GGA-PBEsol run on In2SiO5 (P-1) finished: E_f = -2.08 eV per atom
DFT-LDA run on Si2Ge (P43212) (remark: doubtful: it includes the strain energy of another functional's geometry) finished: E_f = 0.15 eV per atom
MACE-MPA-0 (machine-learned potential) run on Mn6SiGeC2 (I-42m) finished: E_f = -0.22 eV per atom
GGA-PBEsol run on Nb2MoSi (P4_2/mmc) finished: E_f = -0.45 eV per atom
DFT-LDA run on ScZrRuIn (P4mm) (remark: doubtful: it includes the strain energy of another functional's geometry) finished: E_f = -0.55 eV per atom
HSE06 hybrid DFT run on ordered Cd0.625Hg0.375Te (P-4) finished: E_f = -0.48 eV per atom
r2SCAN+D3(BJ) run on V2Sn3Se10 (C2/m), sheet, 1 layer finished: E_f = -0.45 eV per atom
r2SCAN meta-GGA run on ordered Na0.75Li0.25HSe (P2) finished: E_f = -0.70 eV per atom
r2SCAN+D3(BJ) run on Y2Nb2C3 (C2/m) finished: E_f = -0.63 eV per atom
GGA-PBEsol run on ordered Cd0.5Hg0.5S0.25Te0.75 (R3m) finished: E_f = -0.26 eV per atom
PET-OMAD-S (machine-learned potential) run on MgTe2 (Pnnm) finished: E_f = -0.54 eV per atom
GGA-PBEsol run on MoRu (C2) finished: E_f = 0.07 eV per atom